Simulation summary

crystal  symmetry  system  theory  result
TiGeO₄  #119  ε_biax = -2.4% in the (110) plane  rigid-ion Morse (force field)  lowest optical phonon at the zone centre (negative if imaginary) 246.0 cm⁻¹
HfNbZn6  P4/mmm  -  PET-OMat-S (machine-learned potential)  lowest optical phonon at the zone centre (negative if imaginary) 92.20 cm⁻¹
rocksaline MgMoN₂  -  ε_biax = +1.5% in the (101̄0) plane  PET-OMAD-S (machine-learned potential)  lowest optical phonon at the zone centre (negative if imaginary) 115.1 cm⁻¹
Ag₂GeSSe₂  #36  -  PET-OMat-S (machine-learned potential)  lowest optical phonon at the zone centre (negative if imaginary) 21.12 cm⁻¹
hcp Al  #194  uniaxially strained by -0.8% along [0001]  SevenNet-0 (machine-learned potential)  lowest optical phonon at the zone centre (negative if imaginary) 124.7 cm⁻¹
BiOF  P3m1  -  rVV10  lowest optical phonon at the zone centre (negative if imaginary) 118.1 cm⁻¹
BaCa₂Ag  #123  -  HSE06  lowest optical phonon at the zone centre (negative if imaginary) 41.67 cm⁻¹
Ti₂Ge₅C₇  #160  -  PBEsol  lowest optical phonon at the zone centre (negative if imaginary) 52.13 cm⁻¹; mean electronic relative permittivity 11.10; long-wavelength refractive index (mean over directions) 3.331
ZrScRh₁₀  #12  uniaxially strained by -1.5% along [100]  PBEsol  lowest optical phonon at the zone centre (negative if imaginary) 92.68 cm⁻¹
Nb₄Ni₄SiGe₃  #107  uniaxially strained by +0.75% along [110]  r2SCAN  lowest optical phonon at the zone centre (negative if imaginary) 106.9 cm⁻¹
Hg₃SbS₄  #215  -  HSE06  lowest optical phonon at the zone centre (negative if imaginary) -36.53 cm⁻¹
Ga₄CO₄  #82  -  PBEsol  lowest optical phonon at the zone centre (negative if imaginary) 150.8 cm⁻¹; mean electronic relative permittivity 4.470; long-wavelength refractive index (mean over directions) 2.114; birefringence (extraordinary less ordinary index) 0.049